- CeCuPb intermetallic (P63/mmc, No. 194): HSE06 hybrid DFT computed bandgap 0.0 eV
- Ta5Ga3 intermetallic (I4/mcm, No. 140): GAM computed bandgap 0.0 eV
- Pt3Ni2CuAl6 intermetallic (Cmmm, No. 65), -0.75% biaxial strain in the (001) plane: r2SCAN meta-GGA longest Ni bond length in the first coordination shell 3.217 Å, (001) out-of-plane strain 1.331 %
- NbGaO2 (R-3m): r2SCAN+rVV10 electronic DOS in a window of about ±0.2 eV centered on the Fermi energy 0.357 states/eV per atom, Fermi velocity averaged over the Fermi surface 5.610 10⁵ m/s
- SnZn3 (Pm-3m), on the lattice of SnNi3: SevenNet-0 (machine-learned potential) bulk modulus K 203 GPa
- YLa3O6 (yttrium lanthanum oxide) (R-3, No. 148): MACE-MPA-0 (machine-learned potential) elastic stiffness constant C44 37.08 GPa, ν_H 0.276, longitudinal acoustic velocity (polycrystalline average) 5.062 km/s, shear sound speed (polycrystalline) 2.815 km/s, Θ_D (elastic) 356.3 K
- Ca4Mg2As2BiSb (Cm), -0.5% uniaxial strain along [001]: r2SCAN meta-GGA directional harmonic mean hole mass ⟨1/m_h*⟩⁻¹ 0.483 m_e
- SnGeSi6 (I-4), -1.2% biaxial strain in the (100) plane: HSE06 hybrid DFT lattice parameter c 11.04 Å, crystal density 3.462 g/cm3, mean nearest-neighbor separation 2.375 Å, minimum first-shell distance around Sn 2.548 Å, longest Sn bond length in the first coordination shell 2.548 Å, (100) out-of-plane strain 0.907 %
- Ba2Mg4Ni2ZnCd (P4mm): r2SCAN meta-GGA E_f 0.0 eV per atom
- KYHfTiO6 (F-43m), on the lattice of KLaHfTiO6: HSE06 hybrid DFT electron effective mass m* 0.53 m_e
- MoTa2Nb4 intermetallic (C2/m, No. 12), at 9 GPa: WC electronic DOS in a window of about ±0.2 eV centered on the Fermi energy 1.092 states/eV per atom
- HfTa2Se4 (C2/m): r2SCAN meta-GGA average volume per atom 21 Å^3/atom